We ran HSE06 on Co at the La position (Co_La) in hexagonal La2O3 (charge -2, spin 1, about C1 symmetry, nucleus: La with 7 O at 2.33 to 2.99 Å, 3.43 Å from the atom with the most spin, mean of 2 alike) (remark: hardly checked against measurements for such a metal; the isotropic part lacks core polarization) and found that its eigenvalue of the ¹³⁹La hyperfine interaction tensor with the smallest absolute value is -2.54 MHz, its intermediate-magnitude principal value of the HFC tensor A(¹³⁹La) is -2.72 MHz and its largest-magnitude principal value of the ¹³⁹La hyperfine tensor is -3.55 MHz.
When the band of the Si-O stretch of OH bonded to Si (mixed with the bend of OH bonded to Si; motion of the slab's own bonds; the lower in wavenumber of 2 such; one mode per cell) at the reacting site after the step H2O(g) → OH* + H* (at the two atoms of one dimer (bare Si and bare Ge)) on otherwise H-covered Si(001)-2×1 (2.4 nm² cell) is calculated with r²SCAN+rVV10 (remark: the product may have lower forms), the harmonic normal-mode frequency is 794 1/cm and the harmonic frequency with H replaced by D is 625 1/cm.
When the aqueous oxidation of the Si-Si bond of SiHF2-SiH3 (a cluster model of silicon) by H2O2 with HF (3 further explicit waters, etchant at 1 mol/L, its parts already together, multistep oxidation) is calculated with ωB97M-V/C-PCM//B3LYP-D4 (remark: this method missed its lab check), the Δ‡G at 25 °C (greatest increase from the reactants or any preceding local minimum) is 68.9 kJ/mol and the log10 of the per-bond transition state theory rate in s⁻¹ at 25 °C with 1 M preformed etchant complex is 0.7.
We ran HSE06 ΔSCF on r²SCAN+rVV10 geometries on a C atom (in a molecule with no bond to the surface; bonded to 3 H and C; one of 4 alike) of intact adsorbed SiH3(NiPr2) on amorphous SiO2 surface with OH at an areal density of 4.1 nm⁻² (adsorption density 0.69 nm⁻²) (remark: not checked against measurements; one small patch, and a learned potential made the glass; the surface is metastable, as it has a lower form; at best metastable, as a reacted form is lower) and found that its C 1s binding energy shift relative to C bonded to 3 H and C in gas-phase SiH3(NiPr2) is 0.09 eV.
We ran HSE06 ΔSCF on r²SCAN+rVV10 geometries on a surface As atom (bonded to H and 3 Ga; 0.4 Å below the adsorbate-free surface's top heavy atom) beside the adsorbed product of the step MeOH → OMe* + H* (MeOH dissociates at a bond to H) on clean GaAs(110) (adsorption density 0.74 nm⁻²) (remark: its lab check passed, but had no case like this; the product may have lower forms) and found that its As 3d5/2 CLS relative to the substrate component is 0.64 eV.
We ran r²SCAN on an O atom (bonded to 1 Ga and 2 Zn; 2.80 Å from the defect) at an O vacancy holding two H (charge 0; as two H on metals; the missing O was bonded to 1 Ga and 2 Zn; nearest metals Ga at 1.8 Å, Zn at 2.0 Å, Zn at 2.1 Å, Zn at 2.8 Å and Zn at 3.7 Å) in amorphous GaZnO_x (Ga/Zn = 1/1) (remark: such values missed their lab check; a learned potential made the glass) and found that its ¹⁷O C_Q is 5.13 MHz and its EFG tensor asymmetry is 0.22.
When P at an interstitial site (P_i) in ordered Hf0.5Zr0.5O2 in #4 (ordered phase of the alloy) is calculated with DD-RSH-CAM (remark: the guest may have taken a host atom's site; this charge state isn't settled), the shortest P–Hf bond length, q = -5 is 2.42 Å.
When a Ga–vacancy defect pair (Ga_Zr–V_O) in monoclinic ZrO2 (charge +2, spin 1/2, on the O site with 3 Zr at a mean 2.09 Å, about C1 symmetry, nucleus: Ga with 5 O at 1.92 to 2.03 Å, part of the defect, 1.97 Å from the atom with the most spin) is calculated with HSE06 (remark: the isotropic part lacks core polarization), the A_iso(⁶⁹Ga) is -80.7 MHz and the anisotropic part (A∥ − a_iso)/2 of the ⁶⁹Ga hyperfine interaction is 0.77 MHz.
When Li on Ga's site in zinc-blende GaP in F-43m (charge -1, spin 1/2, about C3v symmetry, nucleus: P with 4 Ga at 2.36 to 2.38 Å, 3.75 Å from the atom with the most spin, mean of 3 alike) is calculated with r²SCAN on HSE06 geometries (remark: the isotropic part lacks core polarization), the isotropic hfcc a(³¹P) is 33.5 MHz and the ³¹P anisotropic hyperfine coupling constant b (A∥ = a + 2b) is 19.1 MHz.
We ran HSE06 on O_N near the Al2O3/GaN(0001) interface (at a depth of 4.1 Å in GaN, measured from interface 1 between its Ga face (0001) and Al2O3) (remark: one site in one model; shallow levels aren't counted) and found that its equilibrium defect charge state across the full band gap of GaN is 1 e.
We ran HSE06 on Ca at the Sn position (Ca_Sn) in rutile SnO2 (charge 0, spin 1, about C2v symmetry, nucleus: Sn with 6 O at 2.04 to 2.07 Å, 4.73 Å from the atom with the most spin, mean of 4 alike) (remark: the isotropic part lacks core polarization) and found that its a_iso(¹¹⁹Sn) is 7.99 MHz and its anisotropic part (A∥ − a)/2 of the ¹¹⁹Sn hyperfine interaction is -0.50 MHz.
We ran B3LYP-D4/C-PCM on the intermediate of the Ti(OH)3-OTi(OH)3 + H3PO4 reaction (TiO2 cluster model, Ti–O cleavage, in water) (2 further explicit waters, etchant at 1 mol/L, a path on which the metal first binds the new group; at this point: with the bond whole and a new group other than water on the metal) and found that its Ti–O(leaving group) distance is 1.899 Å.
When the reaction Co(CH2CHCH2)(CO)3* → Co(CH2CHCH)(CO)3* + H* on Co/Si-terminated CoSi(100) precovered with 20.5 Co per nm² (1.56 nm² cell) is calculated with harmonic transition-state theory on RPBE//rev-vdW-DF2 (remark: may include the slab's own magnetism; an adsorbed state may be short-lived; it may split as it lands; DFT didn't follow the whole path; may be too fast, as any rise to the separated fragments isn't counted), the log10 k_fwd (s⁻¹) at 200 °C is 3.8, the log10 k_fwd (s⁻¹) at 300 °C is 5.5 and the log10 k_fwd (s⁻¹) at 400 °C is 6.7.
When a C atom (bonded to O and W, and to 3 W of the surface; C-O 1.38 Å, C-W 2.59 Å, C-surface W 2.02 to 2.29 Å; one of 2 alike) of intact adsorbed W(CO)6 on clean W(110) (adsorption density 0.88 nm⁻²) is calculated with r²SCAN+rVV10 (remark: partly dissociated, with a bond stretched by over 18%; at best metastable, as a reacted form is lower), the Δz above the uppermost heavy atom of the adsorbate-free surface is 1.3 Å.
We ran r²SCAN on NbAl3 in I4/mmm (D022 structure, in tension along [111], other stresses relaxed) and found that its dilatation at 1% applied strain in tension is 0.7 %, its dilatation at 2.5% applied strain in tension is 1.7 %, its dilatation at 5% applied strain in tension is 3.5 %, its dilatation at 7.5% applied strain in tension is 5.4 %, its dilatation at 10% applied strain in tension is 7.2 % and its dilatation at 12.5% applied strain in tension is 8.9 %.
When inward diffusion of C at the Si-terminated MnP-type RhSi(011) surface (axes b < a < c, 1.3 C atoms/nm², from its most stable site up to 2.15 Å deep to that 2.15 to 4.3 Å deep) is calculated with BEEF-vdW on rescaled rev-vdW-DF2 geometries (remark: not checked against measurements), the overall energy barrier without zero-point correction is 1.25 eV.
When N diffusion along the Σ3 (110) twist grain boundary in bcc Mo is calculated with PBEsol (remark: the same calculation in r2SCAN missed its lab check), the E_seg relative to the most stable bulk Mo site (negative = bound) is -1.35 eV.
We ran rev-vdW-DF2 on the reaction Al(EtCp)(CH3)2* → Al(CH3)2* + (EtCp)* on Al-terminated RuAl(100) (remark: this method missed its lab check; an adsorbate's ring lies on the surface, and has nearly left its metal) and found that its activation energy from the adsorbed reactant is 0.44 eV.
We ran LAK on r²SCAN geometries on a Ga atom (bonded to 4 O; 3.89 Å from the defect) at interstitial H (charge +1; as a hydroxyl; nearest metals Ga at 2.3 Å, Zn at 2.4 Å, Ga at 2.4 Å, Ga at 2.6 Å and Zn at 2.7 Å) in amorphous Ga-Zn oxide (Ga:Zn = 1:2) (remark: such values missed their lab check; a learned potential made the glass) and found that its nuclear quadrupole coupling constant C_Q of ⁷¹Ga is 15.2 MHz.
We ran r²SCAN on the 36 Ga atoms in amorphous multicomponent oxide with In, Ga and Zn cations in a mole ratio of 2:3:1 (pristine structure from quench run 7) (remark: not checked against measurements; a learned potential made the glass) and found that its mean initial-state 1s binding energy of the 28 Ga atoms bound to 4 O minus that of all Ga atoms is -0.01 eV and its mean initial-state 1s binding energy of the 8 Ga atoms bound to 5 O minus that of all Ga atoms is 0.03 eV.
We ran r²SCAN on a Zr–N defect pair (Zr_Hf–N_i) in monoclinic HfO2 in #14 (q = -1, 3-fold coordinated O site, host O–Hf bond lengths 2.04–2.14 Å) (remark: such values missed their lab check) and found that its O 1s XPS binding energy shift from the pristine host (initial-state approximation, one atom 1.5 Å away from the defect center) is 1.52 eV, its oxygen 1s initial-state core-level shift (CLS) in binding energy with respect to the pristine crystal, for the one atom with the lower value among 2 inequivalent types 2.1 Å from the center of the defect is -0.28 eV, its initial-state O 1s core-level shift (CLS, binding-energy scale) from pristine bulk for one atom in the shell 2.1 Å from the defect center, higher in value of the shell's 2 site classes is -0.10 eV, its O 1s XPS binding energy shift from the pristine host (initial-state approximation, one atom 2.2 Å away from the defect center) is -0.26 eV, its O 1s XPS binding energy shift from the pristine host (initial-state approximation, one atom 2.7 Å away from the defect center) is -0.47 eV and its O 1s XPS binding energy shift from the pristine host (initial-state approximation, one atom 3.0 Å away from the defect center) is -0.33 eV.
When the surface reaction OCHCHCO_ads → OCCHCO_ads + H_ads on single-crystal Rh(100) is calculated with rev-vdW-DF2 (remark: this method missed its lab check), the activation energy from the adsorbed reactant is 0.72 eV and the transition-state energy referenced to the vapour-phase reactant is -2.23 eV.
When an In atom (bonded to 4 O at 2.04 to 2.12 Å) in amorphous multicomponent oxide with In, Ga and Zn cations in a mole ratio of 3:2:1 (pristine structure from quench run 5) is calculated with HSE06 on r²SCAN geometries (remark: such values missed their lab check, which had only other elements; a learned potential made the glass), the ¹¹⁵In quadrupolar coupling constant C_Q is -257 MHz.
We ran PBEsol on an Ir monomer on a pseudomorphic Cu monolayer supported on Ir(111) (remark: the same calculation in r2SCAN+rVV10 missed its lab check on metal adatoms; it's partly embedded in the top layer; the added element's arrangement is assumed) and found that its E_b of the adatom relative to the free atom (negative = bound) is -5.888 eV.
When Ir at the Ti position (Ir_Ti) in antiferrodistortive SrTiO3 (q = 0, S = 1/2, approximately C1 symmetry) is calculated with PBEsol on HSE06 geometries (remark: some of the distortion may be the host's own), the summed spin population Σρ(Ir) is 0.53 electrons, the summed spin population Σρ(O) is 0.45 electrons, the summed spin population Σρ(Sr) is 0.01 electrons and the summed spin population Σρ(Ti) is 0.02 electrons.
We ran ωB97X-D3(BJ) on the post-reactive complex for RhH2Cl + AlH3 → RhH3 + AlH2Cl (ligand exchange, gas phase) (singlet spin state) and found that its r(Al–Cl) for the bond made in the reaction is 2.11 Å and its MBO(Al–Cl) for the bond formed during the reaction is 1.14.
When an O atom (bonded to 3 In and 1 Ga; 2.46 Å from the defect) at interstitial H (charge -1; as H on metal; nearest metals In at 1.7 Å, In at 2.0 Å, In at 3.0 Å, In at 3.3 Å and In at 3.4 Å) in amorphous InGaO_x (In/Ga = 3/1) is calculated with r²SCAN (remark: such values missed their lab check; a learned potential made the glass; usually not the lowest form at this charge), the ¹⁷O C_Q is -2.11 MHz and the EFG tensor asymmetry is 0.34.
We ran r²SCAN on an O atom (bonded to 4 Ga; to 3 Ga without the defect; 3.25 Å from the defect) at interstitial H (charge -1; as a hydroxyl; nearest metals Ga at 2.3 Å, Ga at 2.5 Å, Ga at 2.6 Å, Zn at 2.7 Å and Ga at 2.9 Å) in amorphous GaZnO_x (Ga/Zn = 5/1) (remark: such values missed their lab check; a learned potential made the glass; metals trap two of the electrons; the sign means little, as η is near 1) and found that its ¹⁷O C_Q is -3.55 MHz and its EFG tensor asymmetry is 0.99.
We ran rev-vdW-DF2//r²SCAN+rVV10 on the reaction N-H* + TiF4 → N-TiF3* + HF (first ligand exchange) on β-Si3N4(0001) with 6.0 NH2 and 6.0 NH per nm² (1.50 nm² cell) (remark: not checked against measurements) and found that its E_ads before reaction (negative = bound) is -1.01 eV, its ΔE_rxn (separated reactants → separated products) is 0.46 eV, its reaction energy at the best site found, after byproduct desorption and relative to the separated reactants is 0.49 eV, its pre-desorption reaction energy E_rxn (vs. separated reactants) is 0.28 eV and its desorption energy E_des of the gaseous product is 0.18 eV.
When I-doped wurtzite CdS (P6₃mc) with I on 1.39% of the S sites (2.8×10²⁰ cm⁻³) (non-SOC calculation, ordered array of charge-neutral dopants, undoped r2SCAN+rVV10 cell parameters) is calculated with LAK on r²SCAN geometries (remark: not checked against measurements), the calculated forbidden energy gap of the dopant-free host is 2.002 eV.
When a La–vacancy defect pair (La_Al–V_O) in sapphire (Al2O3) (charge +1, spin 1/2, about C1 symmetry, nucleus: La with 10 O at 2.15 to 3.00 Å, part of the defect, 2.99 Å from the atom with the most spin) is calculated with DD-PBE0 on HSE06 geometries, the Voronoi atomic spin population ρ is 0.221 electrons.
When the aqueous oxidation of the Si-Ge bond of SiH2(OH)-GeH3 (a cluster model of SiGe) by peracetic acid with HF (3 further explicit waters, etchant at 1 mol/L, its parts already together, multistep oxidation) is calculated with PBE0-D3(BJ)/SMD//B3LYP-D4 (remark: this method missed its lab check), the ΔG of the reactant complex vs. separated reactants (25 °C) is 19.7 kJ/mol, the free energy of TS1 with respect to the isolated reactants at 25 °C (Si–F formation with 5 H transfers) is 58.4 kJ/mol, the relative free energy ΔG of the adduct IM1 at 25 °C (separated reactants taken as zero) is 13.1 kJ/mol, the ΔG(separated reactants → TS2) for Si–O bond formation with transfer of H at 25 °C is 74.0 kJ/mol, the G(INT2, adduct) − G(separated reactants) at 25 °C is 68.3 kJ/mol and the Gibbs energy of the third transition state relative to the separated reactants (Ge-O forms, Si-Ge breaks and O-O breaks, 25 °C) is 80.0 kJ/mol.